First-principles data

Within r²SCAN+SOC, p-type carriers in Ag₂SeO₄ (silver selenate) in No. 70 (remark: The undoped crystal's own electrons and holes change the coefficient by 10 μV/K or more up to 10¹⁸ per cm³ at 600 K and up to 10¹⁹ at 900 K, and the second set's often at heavier doping and lower temperature too. Those values, of which some even have their sign reversed, hang on the gap, and on giving electrons and holes the same relaxation time. r2SCAN usually makes a gap too narrow. HSE06 gives these bands a gap of 2.16 eV) is found to have a (PF/τ)_max (300 K) of 19 ×10¹⁰ W/(m K² s), a (PF/τ)_max (600 K) of 23 ×10¹⁰ W/(m K² s) and a (PF/τ)_max (900 K) of 24 ×10¹⁰ W/(m K² s).
CdI2-type nickel dioxide was studied in r²SCAN+U+rVV10, where its ΔE_f equals -0.67 eV atom⁻¹.
Within HSE, RhFe₃Zn₂O₈ in No. 166 is found to have a high-frequency relative permittivity of 5.01, an index of refraction (n) of 2.24, a birefringence magnitude of 0.105, a reflectance R (hν < E_g) of 0.146 and an electronic polarizability of 20.7 Å³ per formula unit.
In₃O₃N in No. 166 (at a temperature of 600 K) was studied in r²SCAN, where its median free path of the heat carriers equals 92 nm, its v_median of heat-carrying phonons equals 2.9 km/s and its median τ of heat-carrying phonons equals 28 ps.
In₂Te₂S in No. 44 was studied in r²SCAN+rVV10 and r²SCAN, where its vibrational frequency with the highest IR intensity equals 333 cm⁻¹, its intensity of the strongest IR band equals 473 km/mol, its IR intensity summed over all modes equals 1128 km/mol and its highest polar LO phonon frequency equals 359 cm⁻¹.
Within r²SCAN, Co₂CaAs₂ in No. 139 is found to have a 298 K rms displacement ⟨u_c²⟩^(1/2) of calcium atoms of 0.092 Å, a root-mean-square displacement of calcium perpendicular to the c axis at 298 K of 0.087 Å, a 298 K rms displacement ⟨u_c²⟩^(1/2) of cobalt atoms of 0.089 Å, a root-mean-square displacement of cobalt perpendicular to the c axis at 298 K of 0.074 Å, a 298 K rms displacement ⟨u_c²⟩^(1/2) of arsenic atoms of 0.082 Å and a root-mean-square displacement of arsenic perpendicular to the c axis at 298 K of 0.072 Å.
Within r²SCAN, Cd₂MgS₃ in No. 36 (remark: signs depend on the cell's orientation) is found to have a piezoelectric strain constant d15 of -12.7 pC/N, a piezoelectric strain constant d24 of -12.7 pC/N, a piezoelectric strain constant d31 of -4.9 pC/N, a piezoelectric strain constant d32 of -5.0 pC/N and a piezoelectric strain constant d33 of 9.8 pC/N.
Within r²SCAN, W₂Zn₂SrBa₃O₁₂ in No. 160 (remark: signs depend on the cell's orientation) is found to have an ionic part of the EO coefficient r22 of 0.64 pm/V, an ionic part of the EO coefficient r33 of -0.60 pm/V, an ionic part of the EO coefficient r51 of 0.55 pm/V and an ionic part of the EO coefficient r13 of 0.35 pm/V.
V₈MgO₂₀ in No. 6 was studied in r²SCAN+U+rVV10, where its rms displacement of Mg along the a axis at 298 K equals 0.107 Å, its root mean square displacement (RMSD) of Mg along the crystallographic b axis at 298 K equals 0.104 Å, its 298 K rms displacement ⟨u_c²⟩^(1/2) of magnesium atoms equals 0.094 Å, its rms displacement of V along the a axis at 298 K equals 0.082 Å, its root mean square displacement (RMSD) of V along the crystallographic b axis at 298 K equals 0.069 Å and its 298 K rms displacement ⟨u_c²⟩^(1/2) of vanadium atoms equals 0.102 Å.
P-type carriers in 2H-molybdenum sulfide selenide was studied in HSE06+SOC, where its (PF/τ)_max (300 K) equals 3.8 ×10¹⁰ W/(m K² s), its (PF/τ)_max (600 K) equals 12 ×10¹⁰ W/(m K² s) and its (PF/τ)_max (900 K) equals 25 ×10¹⁰ W/(m K² s).
Electrons in Ca4AsPO in I4mm was studied in r²SCAN+SOC, where its thermopower S with 1e+18 carriers/cm³ at 600 K equals -463 μV K⁻¹, its thermopower S with 1e+19 carriers/cm³ at 600 K equals -270 μV K⁻¹ and its thermopower S with 1e+20 carriers/cm³ at 600 K equals -107 μV K⁻¹.
P-type carriers in PdMgSr₃O₆ in No. 167 was studied in r²SCAN+SOC, where its thermopower S with 1e+18 carriers/cm³ at 900 K equals 822 μV K⁻¹, its thermopower S with 1e+19 carriers/cm³ at 900 K equals 623 μV K⁻¹, its thermopower S with 1e+20 carriers/cm³ at 900 K equals 425 μV K⁻¹ and its thermopower S with 1e+21 carriers/cm³ at 900 K equals 228 μV K⁻¹.